Computed values

1. SiGe2 (P3m1, trigonal), neutral germanium vacancy (V_Ge) (site 8 of 8), 36-atom cell, Ge-rich: LDA (remark: doubtful: it includes the strain energy of another functional's geometry) energy of formation 2.84 eV
2. MgNi4S8 (R-3m, rhombohedral), neutral nickel vacancy (V_Ni) (site 2 of 2), 26-atom cell, from the pure elements: PET-OMat-S (machine-learned potential) energy of formation 1.89 eV
3. GeBiSbTe4 (R3m, rhombohedral), neutral tellurium-on-antimony antisite (Te_Sb), 28-atom cell, from the pure elements: LDA energy of formation 0.82 eV
4. CdZnSeTe (Cm, monoclinic), neutral cadmium-on-tellurium antisite (Cd_Te) (site 2 of 3), 24-atom cell, from the pure elements: r2SCAN energy of formation 3.02 eV
5. MnB2 (P6/mmm, hexagonal), neutral boron vacancy (V_B), 24-atom cell, B-rich: revTPSS (remark: doubtful: it includes the strain energy of another functional's geometry) energy of formation 0.79 eV
6. GeSb2Te4, neutral antimony-on-tellurium antisite (Sb_Te) (next to 3 Ge and 3 Sb) in a sheet, 28-atom cell, from the pure elements: PBEsol (remark: doubtful: it includes the strain energy of another functional's geometry) energy of formation 0.52 eV
7. PdNiSi (P31m), neutral Si vacancy (next to 6 Ni and 3 Pd), 27-atom cell, from the pure elements: PBE energy of formation 3.32 eV
8. Ga2AlAs3 (P21, monoclinic), neutral gallium vacancy (V_Ga) (site 1 of 2), 24-atom cell, from the pure elements: WC (remark: doubtful: it includes the strain energy of another functional's geometry) energy of formation 3.23 eV
9. GeSiO4 (I-4, tetragonal), neutral oxygen vacancy (V_O), 30-atom cell, from the pure elements: PBE energy of formation 3.75 eV
10. Ti2SiGe (Pmmm, orthorhombic), neutral titanium vacancy (V_Ti) (site 1 of 2), 32-atom cell, from the pure elements: PET-OMat-S (machine-learned potential) energy of formation 1.88 eV
11. Hf3ZrO8 (Amm2), neutral Hf vacancy (site 1 of 2), 24-atom cell, from the pure elements: r2SCAN (remark: doubtful: it includes the strain energy of another functional's geometry) energy of formation 17.02 eV
12. SnBiSbTe4 (R3m, rhombohedral), neutral antimony vacancy (V_Sb), 28-atom cell, from the pure elements: rev-vdW-DF2 energy of formation 1.48 eV
13. InGaSe2 (R3m, rhombohedral), neutral indium vacancy (V_In), 28-atom cell, from the pure elements: PBE+D3(BJ) energy of formation 2.98 eV
14. BaSr3F8 (Pm-3m, cubic), neutral native barium interstitial (Ba_i), 24-atom cell, from the pure elements: PBE energy of formation 4.80 eV
15. CdZrSb2 (P3m1, trigonal), neutral zirconium vacancy (V_Zr), 36-atom cell, from the pure elements: PET-OMat-S+D3(BJ) (machine-learned potential) energy of formation 1.70 eV
16. Ge5C (P3m1, trigonal), neutral carbon vacancy (V_C), 24-atom cell, Ge-rich: SCAN (remark: doubtful: it includes the strain energy of another functional's geometry) energy of formation 0.90 eV